| compound | space group | case | theory | mean nearest-neighbour distance [angstrom] | mean Pt-site bond distance (CN = 12) [angstrom] |
|---|---|---|---|---|---|
| PtCu<sub>2</sub>Al | R-3m, no. 166 | lattice fixed to that of NiCu<sub>2</sub>Al | PBEsol | 2.491 | 2.602 |